First-principles data

formula, symmetry, functional, remark, ω_max(Γ) [cm⁻¹]
Ag1 Cu2 Y3, #123, PET-MAD-S 1.6 (machine-learned potential), without LO-TO splitting, 158